Computed values

With rev-vdW-DF2, we obtain for the reaction AlH3(N(CH3)3)* → AlH2(N(CH3)3)* + H* on Al-terminated Al3Ta(110) precovered with 7.2 Br per nm² (supercell area of 1.4 nm²) (remark: this method missed its lab check on clean surfaces' barriers; the layer has a lower arrangement that the search missed; the surface itself rearranges; may include a further rebuilding of the surface; it binds differently on the clean surface; the clean surface's value is doubtful) a change in apparent activation energy relative to the clean surface, both measured from the gas phase of 1.13 eV.
With RPBE ΔSCF on r2SCAN+rVV10 geometries, we obtain for a C atom (bonded to H and 2 C; one of 5 alike) of intact adsorbed MgCp2 on bare Co(0001) slab (at a coverage of 1.19/nm²) (remark: not checked against measurements; partly dissociated, with a bond stretched by over 18%; at best metastable, as a reacted form is lower) a core-level C 1s binding-energy shift (relative to C bonded to H, 2 C and Mg in gaseous MgCp2, after adding the adsorbate-free surface's work function) of -0.95 eV.